Simulation summary

a-SiO₂/largely crystalline HfO₂ with a mixed BaO_x–VO_x layer (75% Ba, 25% V)
functional: r²SCAN with HSE06's opening
remark: a learned potential made the glass
calculated electronic band gap of the slab model: 3.510 eV